Calculations on a substitutional Ta impurity at the Hf site neighboring a substitutional Y impurity at the Hf site (TaHf–YHf) in ferroelectric orthorhombic hafnium dioxide (charge +1, spin 1/2, about C1 symmetry, nucleus: O with 3 Hf at 2.05 to 2.28 Å, 2.38 Å from the atom with the most spin) with HSE06 hybrid DFT (remark: the electron may be partly the host's own) yield a PAW-sphere p spin population of the atom of 0.225 electrons.